The complex formed by C substituting for Al and Mg substituting for Al in α-alumina [R3̄c] (charge +3, spin 3/2, about C1 symmetry, nucleus: O with 4 Al at 1.88 to 2.07 Å, 4.46 Å from the atom with the most spin) was studied in DFT-HSE06 (remark: the ground state is unsure), where its principal component of A(¹⁷O) with the smallest absolute value equals 2.54 MHz, its intermediate-magnitude principal value of the ¹⁷O hyperfine tensor equals 2.64 MHz, its largest-magnitude principal value of the ¹⁷O hyperfine tensor equals -36.4 MHz and its core correction A1c to the ¹⁷O Fermi-contact hyperfine coupling equals 10.9 MHz.

Ag on Ga's site in beta-Ga2O3 [C2/m] (charge -1, spin 1/2, on the Ga site with 6 O at a mean 2.00 Å, about C1 symmetry, nucleus: O with 2 Ga at 1.81 to 1.90 Å and 1 Ag at 2.15 Å, 2.15 Å from the atom with the most spin) was studied in DFT-HSE06, where its principal component of A(¹⁷O) with the smallest absolute value equals -25.5 MHz, its intermediate-magnitude principal value of the ¹⁷O hyperfine tensor equals -25.6 MHz, its largest-magnitude principal value of the ¹⁷O hyperfine tensor equals -88.0 MHz and its core correction A1c to the ¹⁷O Fermi-contact hyperfine coupling equals 17.2 MHz.

The complex formed by La substituting for Zr and Nb substituting for Zr in monoclinic zirconia [P2₁/c] (charge -1, spin 1/2, about C1 symmetry, nucleus: O with 1 Nb at 1.98 Å, 1 Zr at 2.01 Å and 1 La at 2.27 Å, 1.98 Å from the atom with the most spin) was studied in DFT-HSE06, where its principal component of A(¹⁷O) with the smallest absolute value equals -1.45 MHz, its intermediate-magnitude principal value of the ¹⁷O hyperfine tensor equals 3.52 MHz, its largest-magnitude principal value of the ¹⁷O hyperfine tensor equals 4.64 MHz and its core correction A1c to the ¹⁷O Fermi-contact hyperfine coupling equals -0.64 MHz.

Within DFT-HSE06, Tc on Mg's site in MgO [Fm-3m] (charge +3, spin 1, about D4h symmetry, nucleus: O with 6 Mg at 2.04 to 2.14 Å, 4.67 Å from the atom with the most spin, mean of 8 alike) is found to have a principal component of A(¹⁷O) with the smallest absolute value of 0.00 MHz, an intermediate-magnitude principal value of the ¹⁷O hyperfine tensor of 0.01 MHz, a largest-magnitude principal value of the ¹⁷O hyperfine tensor of -0.57 MHz and a core correction A1c to the ¹⁷O Fermi-contact hyperfine coupling of 0.08 MHz.

The complex formed by La substituting for Hf and Y substituting for Hf in HZO (HfZrO₄) [Pc] (polar orthorhombic phase, Hf and Zr in alternate (001) planes, charge -1, spin 1/2, about C1 symmetry, nucleus: O with 2 Hf at 2.05 to 2.14 Å and 1 Zr at 2.16 Å, 4.58 Å from the atom with the most spin) was studied in DFT-HSE06 (remark: this charge is never the stable one), where its principal component of A(¹⁷O) with the smallest absolute value equals 0.13 MHz, its intermediate-magnitude principal value of the ¹⁷O hyperfine tensor equals 0.23 MHz, its largest-magnitude principal value of the ¹⁷O hyperfine tensor equals -11.7 MHz and its core correction A1c to the ¹⁷O Fermi-contact hyperfine coupling equals 3.29 MHz.

Within DFT-HSE06, the complex formed by N substituting for O and Sr substituting for Hf in polar orthorhombic hafnium oxide [Pca2₁] (charge 0, spin 1/2, on the O site with 3 Hf at a mean 2.10 Å, about C1 symmetry, nucleus: O with 1 N at 1.38 Å and 4 Hf at 2.25 to 2.66 Å, 1.38 Å from the atom with the most spin) (remark: the electron may be partly the host's own) is found to have a principal component of A(¹⁷O) with the smallest absolute value of 10.3 MHz, an intermediate-magnitude principal value of the ¹⁷O hyperfine tensor of 14.0 MHz, a largest-magnitude principal value of the ¹⁷O hyperfine tensor of -67.7 MHz and a core correction A1c to the ¹⁷O Fermi-contact hyperfine coupling of 20.1 MHz.

Within DFT-HSE06, Zn substituting for Y in bixbyite yttrium oxide (charge +1, spin 1, on the Y site with 6 O at a mean 2.28 Å, about C2 symmetry, nucleus: O with 1 Zn at 2.17 Å and 3 Y at 2.32 to 2.38 Å, 2.94 Å from the atom with the most spin, mean of 2 alike) (remark: a lower, rearranged state exists) is found to have a principal component of A(¹⁷O) with the smallest absolute value of 1.54 MHz, an intermediate-magnitude principal value of the ¹⁷O hyperfine tensor of -5.49 MHz, a largest-magnitude principal value of the ¹⁷O hyperfine tensor of -11.5 MHz and a core correction A1c to the ¹⁷O Fermi-contact hyperfine coupling of 5.59 MHz.

The complex formed by Zr substituting for Si and interstitial K in quartz (silica) [P3₂21] (charge 0, spin 1/2, about C1 symmetry, nucleus: O with 1 Si at 1.58 Å, 1 Zr at 2.03 Å and 1 K at 2.65 Å, 2.03 Å from the atom with the most spin) was studied in DFT-HSE06 (remark: this charge is never the stable one), where its principal component of A(¹⁷O) with the smallest absolute value equals 0.31 MHz, its intermediate-magnitude principal value of the ¹⁷O hyperfine tensor equals -0.88 MHz, its largest-magnitude principal value of the ¹⁷O hyperfine tensor equals -9.96 MHz and its core correction A1c to the ¹⁷O Fermi-contact hyperfine coupling equals 1.66 MHz.

Cu substituting for Hf in zircon-type hafnium silicate (charge -1, spin 1, about C2v symmetry, nucleus: O with 1 Si at 1.63 Å, 1 Cu at 2.00 Å and 1 Hf at 2.14 Å, 2.0 Å from the atom with the most spin, mean of 2 alike) was studied in DFT-HSE06, where its principal component of A(¹⁷O) with the smallest absolute value equals -8.96 MHz, its intermediate-magnitude principal value of the ¹⁷O hyperfine tensor equals -9.35 MHz, its largest-magnitude principal value of the ¹⁷O hyperfine tensor equals -72.0 MHz and its core correction A1c to the ¹⁷O Fermi-contact hyperfine coupling equals 16.9 MHz.

Within DFT-HSE06, the complex formed by F substituting for O and Zr substituting for La in hexagonal lanthanum oxide (charge +1, spin 1/2, on the O site with 6 La at a mean 2.73 Å, about C1 symmetry, nucleus: O with 1 Zr at 2.16 Å and 3 La at 2.49 to 2.64 Å, 2.16 Å from the atom with the most spin) is found to have a principal component of A(¹⁷O) with the smallest absolute value of -12.7 MHz, an intermediate-magnitude principal value of the ¹⁷O hyperfine tensor of -12.7 MHz, a largest-magnitude principal value of the ¹⁷O hyperfine tensor of -18.0 MHz and a core correction A1c to the ¹⁷O Fermi-contact hyperfine coupling of 0.75 MHz.

Within DFT-HSE06, Mo substituting for Ti in antiferrodistortive strontium titanate (charge 0, spin 1, about C4h symmetry, nucleus: O with 2 Ti at 1.92 to 1.98 Å and 3 Sr at 2.75 to 2.77 Å, 4.37 Å from the atom with the most spin, mean of 8 alike) (remark: some of the distortion may be the host's own) is found to have a principal component of A(¹⁷O) with the smallest absolute value of 0.01 MHz, an intermediate-magnitude principal value of the ¹⁷O hyperfine tensor of 0.05 MHz, a largest-magnitude principal value of the ¹⁷O hyperfine tensor of -0.57 MHz and a core correction A1c to the ¹⁷O Fermi-contact hyperfine coupling of -0.02 MHz.

Vanadium substituting for Ti in anatase (titanium dioxide) (charge -1, spin 1, about C2v symmetry, nucleus: O with 2 Ti at 1.88 to 1.95 Å and 1 V at 1.97 Å, 1.97 Å from the atom with the most spin, mean of 2 alike) was studied in DFT-HSE06, where its principal component of A(¹⁷O) with the smallest absolute value equals 3.47 MHz, its intermediate-magnitude principal value of the ¹⁷O hyperfine tensor equals 5.13 MHz, its largest-magnitude principal value of the ¹⁷O hyperfine tensor equals 5.78 MHz and its core correction A1c to the ¹⁷O Fermi-contact hyperfine coupling equals -0.89 MHz.